Formula & Case & Method & Distance between Mg and its nearest O neighbour [Å] & Bond-stretching force constant k between Mg and its nearest O neighbor [eV/Å²] & Interatomic distance r between Mg and its 2nd–5th closest O atoms [Å] & Bond-stretching force constant between magnesium and each of its 2nd to 5th closest oxygen atoms [eV/Å²] & d(Mg–O) for the 6th nearest O atom [Å] & Bond-stretching force constant k between Mg and its 6th closest O atom [eV/Å²] \\
\hline
tetragonal rutile SnO2 & Mg-on-Sn substitution, q = -1, spin S = 1/2 & HSE06 & 1.98 & 5.4 & 2.08 & 2.3 & 2.15 & 1.7 \\